Calculated properties

Formula; Symmetry; System; Method; Remark; Result
β-gallium oxide; C2/m; oxygen-site tellurium (Te_O), O site in a shell of 3 Ga, mean radius 1.91 Å, charge states +1 and 0 with net moments of 1 μB and 0 μB respectively; HSE06 + one-dimensional multiphonon theory; "one charge is never the lowest (negative U); the host also self-traps holes; from an extrapolated curve; such values missed their lab check badly, and real capture can be far faster"; "σp(T = 300 K) for direct multiphonon capture of a hole at a defect of charge 0 8e-19 cm²; σp(T = 150 K) for direct multiphonon capture of a hole at a defect of charge 0 1.8e-19 cm²; σp(T = 450 K) for direct multiphonon capture of a hole at a defect of charge 0 3.4e-18 cm²; hole capture coefficient Cp at room temperature by direct multiphonon capture, initial charge state 0 4.8e-12 cm³/s; thermal activation energy of σp near 300 K, hole capture by the defect in charge state 0 0.08 eV"
β-silicon nitride; -; silicon-site zinc (Zn_Si), total magnetic moment 1 μB for q = +1 and 2 μB for q = 0; HISS + one-dimensional multiphonon theory with HSE06 coupling; "the spin is unsure; a lower electronic state was found; one vibration describes it poorly; the carrier changes its orbital on the way; other routes probably dominate; such values missed their lab check badly, and real capture can be far faster"; electron capture cross section by direct multiphonon emission at room temperature for the defect in charge state +1 1.8e-20 cm²
diamond-cubic Ge; Fd-3m; C on Ge's site next to interstitial H, net spin 1 μB at charge 0 and 0 μB at charge -1, in a metastable form at charge 0; HISS + one-dimensional multiphonon theory with HSE06 coupling; "it has rearranged away from the named sites; from an extrapolated curve; such values missed their lab check badly, and real capture can be far faster"; electron capture cross section by direct multiphonon emission at room temperature for the defect in charge state 0 1.8e-15 cm²
α-quartz silica; P3221; hydrogen–arsenic complex (H_i–As_Si), total magnetic moment 1 μB for q = +1 and 0 μB for q = 0, metastable configuration at q = 0; HISS + one-dimensional multiphonon theory with HSE06 coupling; "one charge is never the lowest (negative U); depends on where the coupling is taken; such values missed their lab check badly, and real capture can be far faster"; σp(T = 300 K) for direct multiphonon capture of a hole at a defect of charge 0 3.4e-17 cm²
4H-silicon carbide; -; cobalt at an interstitial site (Co_i), total magnetic moment 2 μB for q = +1 and 1 μB for q = 0, metastable configuration at q = +1; HSE06 + one-dimensional multiphonon theory; "one charge is never the lowest (negative U); from an extrapolated curve; other routes probably dominate; such values missed their lab check badly, and real capture can be far faster"; "electron capture cross section by direct multiphonon emission at room temperature for the defect in charge state +1 5.6e-21 cm²; electron capture cross section by direct multiphonon emission at 150 K for the defect in charge state +1 2.4e-21 cm²; electron capture cross section by direct multiphonon emission at 450 K for the defect in charge state +1 1.8e-20 cm²; electron capture coefficient Cn at room temperature by direct multiphonon capture, initial charge state +1 1.1e-13 cm³/s; activation energy of the electron capture cross-section near 300 K, charge state +1 0.06 eV; σp(T = 300 K) for direct multiphonon capture of a hole at a defect of charge 0 2.8e-19 cm²"
monoclinic HfO2; P21/c; N on O's site next to interstitial H, on the O site with 3 Hf neighbours at a mean 2.08 Å, net spin 1 μB at charge +3 and 0 μB at charge +2, in a metastable form at charge +2; DD-r2SCAN + one-dimensional multiphonon theory with HSE06 coupling; "one charge is never the lowest (negative U); it has rearranged away from the named sites; the pair isn't bound at some charges; the host also self-traps holes; from an extrapolated curve; the repulsion is overstated; such values missed their lab check badly, and real capture can be far faster"; σp(T = 300 K) for direct multiphonon capture of a hole at a defect of charge +2 1.5e-21 cm²
InGaZnO4; P2/m; W on In's site next to interstitial H, with its cations ordered, on the In site with 6 O neighbours at a mean 2.19 Å, net spin 1 μB at charge +3 and 2 μB at charge +2; r2SCAN + one-dimensional multiphonon theory with HSE06 coupling; "the pair isn't bound at some charges; from an extrapolated curve; other routes probably dominate; such values missed their lab check badly, and real capture can be far faster"; electron capture cross section by direct multiphonon emission at room temperature for the defect in charge state +3 3.4e-17 cm²
zinc-blende SiGe; F-43m; Pt on Si's site, an ordered alloy, net spin 1 μB at charge -1 and 0 μB at charge -2; HSE06 + one-dimensional multiphonon theory; "the same atoms are lower as another defect; the spin is unsure; such values missed their lab check badly, and real capture can be far faster"; "electron capture cross section by direct multiphonon emission at room temperature for the defect in charge state -1 5.6e-17 cm²; electron capture cross section by direct multiphonon emission at 150 K for the defect in charge state -1 1.1e-17 cm²; electron capture cross section by direct multiphonon emission at 450 K for the defect in charge state -1 9.6e-17 cm²; electron capture coefficient Cn at room temperature by direct multiphonon capture, initial charge state -1 1.1e-09 cm³/s; activation energy of the electron capture cross-section near 300 K, charge state -1 0.04 eV"
monoclinic ZrO2; P21/c; S on O's site, on the O site with 3 Zr neighbours at a mean 2.09 Å, net spin 1 μB at charge +3 and 0 μB at charge +2, in a metastable form at charge +2; r2SCAN + one-dimensional multiphonon theory with HSE06 coupling; "it has rearranged away from the named sites; one charge is never the lowest (negative U); the host also self-traps holes; the repulsion is overstated; such values missed their lab check badly, and real capture can be far faster"; σp(T = 300 K) for direct multiphonon capture of a hole at a defect of charge +2 2.7e-20 cm²
silicon; -; magnesium at a substitutional site (Mg_Si), total magnetic moment 1 μB for q = -1 and 0 μB for q = -2; DD-r2SCAN + one-dimensional multiphonon theory with HSE06 coupling; "the carrier changes its orbital on the way; such values missed their lab check badly, and real capture can be far faster"; electron capture cross section by direct multiphonon emission at room temperature for the defect in charge state -1 1.8e-17 cm²
bixbyite indium oxide; -; indium-site bismuth (Bi_In), In site in a shell of 6 O, mean radius 2.19 Å, charge states +1 and 0 with net moments of 1 μB and 0 μB respectively; HSE06 + one-dimensional multiphonon theory; "from an extrapolated curve; near or past the s-wave limit, so it only shows fast capture; such values missed their lab check badly, and real capture can be far faster"; "electron capture cross section by direct multiphonon emission at room temperature for the defect in charge state +1 1.4e-12 cm²; electron capture cross section by direct multiphonon emission at 150 K for the defect in charge state +1 2.9e-12 cm²; electron capture cross section by direct multiphonon emission at 450 K for the defect in charge state +1 9e-13 cm²; electron capture coefficient Cn at room temperature by direct multiphonon capture, initial charge state +1 3.6e-05 cm³/s; activation energy of the electron capture cross-section near 300 K, charge state +1 -0.03 eV"
zinc oxide; -; zinc-site rhodium (Rh_Zn), total magnetic moment 2 μB for q = +1 and 3 μB for q = 0; DD-r2SCAN + one-dimensional multiphonon theory with HSE06 coupling; "a lower electronic state was found; one vibration describes it poorly; other routes probably dominate; such values missed their lab check badly, and real capture can be far faster"; electron capture cross section by direct multiphonon emission at room temperature for the defect in charge state +1 8.8e-15 cm²
gallium nitride; -; vacancy–lithium complex (V_N–Li_Ga), total magnetic moment 1 μB for q = 0 and 0 μB for q = -1, metastable configuration at q = -1; HSE06 + one-dimensional multiphonon theory; "one charge is never the lowest (negative U); such values missed their lab check badly, and real capture can be far faster"; "electron capture cross section by direct multiphonon emission at room temperature for the defect in charge state 0 1.6e-16 cm²; electron capture cross section by direct multiphonon emission at 150 K for the defect in charge state 0 2.5e-17 cm²; electron capture cross section by direct multiphonon emission at 450 K for the defect in charge state 0 5.9e-16 cm²; electron capture coefficient Cn at room temperature by direct multiphonon capture, initial charge state 0 4.2e-09 cm³/s; activation energy of the electron capture cross-section near 300 K, charge state 0 0.08 eV"
alpha-Al2O3; R-3c; interstitial C, net spin 1 μB at charge -1 and 0 μB at charge -2; HISS + one-dimensional multiphonon theory with HSE06 coupling; "depends on where the coupling is taken; such values missed their lab check badly, and real capture can be far faster"; electron capture cross section by direct multiphonon emission at room temperature for the defect in charge state -1 2.8e-19 cm²